DFT results

Ru2IrNi2Al5 (P4mm), (110) surface, 6.3 Å film
functional: DFT-PBEsol
mean NN distance: 2.491 Å
vertical distance between the film's topmost and bottommost nuclei: 4.427 Å
minimum atomic pair distance r_min: 2.364 Å

fcc LaH3
functional: DFT-PBEsol
lattice parameter along the a axis: 5.501 Å
D_calc: 5.664 g/cm3
mean NN distance: 2.382 Å
minimum atomic pair distance r_min: 2.382 Å
expt.: a = 5.604 Å (face-centred cubic), density 5.26 g/cm³